FeIr3 (P4/mmm), Y substituting for Ir (site 2 of 2), 1 in 24 by SOGGA → electronic density of states near the Fermi level (within about 0.4 eV) 1.084 states/eV per atom, spin polarisation in the vicinity of the Fermi level 1.91 %, total spin moment per cell 0.196 μB, maximum spin magnetic moment on a single atom 2.307 μB